AgTeO3 [P21/m, No. 11] was studied in r²SCAN+rVV10, where its density equals 6.95 g/cm3, its decomposition energy ΔEd (compound minus competing phases) equals -2 meV per atom and its cohesive energy equals 3.70 eV per atom.
Within r²SCAN+rVV10, intermetallic Ce2Sn5 [Cmmm, No. 65] is found to have a density of 7.75 g/cm3, a decomposition energy ΔEd (compound minus competing phases) of -3 meV per atom, a cohesive energy of 4.36 eV per atom and a DOS(EF) of 0.62 per eV per atom.
Au2(SeO3)2(SeO4) [Cmc21, No. 36] was studied in r²SCAN+rVV10, where its average volume per atom equals 14.5 Å³/atom.
Hg2SeS [R3m, No. 160] was studied in r²SCAN+rVV10, where its average volume per atom equals 27.3 Å³/atom.